Computed values

* bare Ru(0001), I atom (bonded to Ti, and to 3 Ru of the surface; one of 2 alike) of intact adsorbed TiI4, coverage 0.99 per nm²: r2SCAN on r2SCAN+rVV10 geometries (remark: partly dissociated, with a bond stretched by over 18%; at best metastable, as a reacted form is lower) ground-state q_Bader(I) -0.31 e, Bader charge of I with the core hole (hole charge included) -0.01 e, extra electrons in the adsorbate's Bader volumes with the core hole relative to the ground state (overestimate of charge transfer) 0.78, spread of initial-state I 3d5/2 binding-energy shifts over like sites (maximum minus minimum) 0.13 eV